First-principles data

bilayer of α-In2Se3-type In2S3 (fourfold side down) on α-In2Se3-type In2S3 (fourfold side up) in AcBbA AbBcA stacking, biaxially strained by -2%, stacking written from the bottom layer up, anion sites capitalized / rev-vdW-DF2 (remark: not checked against measurements; a layer's own planes slip at some shifts, so it may keep its form only by symmetry) / energy relative to AcBbA BcCaB stacking: 79.21 meV per unit cell / interlayer spacing between the facing atomic planes: 3.689 Å